| Crystal | Space group | Functional | Elastic-constant Debye temperature TD [K] |
|---|---|---|---|
| Ge1 In1 Nb1 O8 Si1 | I-4m2 | SevenNet-l3i5+D3(BJ) (machine-learned potential) | 552.9 |